crystal  functional  Eckart tunneling correction factor for the highest transition state at 100 °C  Eckart tunneling correction factor for the highest transition state at 200 °C  Eckart tunneling correction factor for the highest transition state at 300 °C  Eckart tunneling correction factor for the highest transition state at 400 °C
gas-phase oxidative addition of H2O to Ir(CH2CHCH2)(CO)2 to form IrH(CH2CHCH2)(OH)(CO)2  ωB97M-V//ωB97X-D3(BJ)  3.6  2.1  1.6  1.4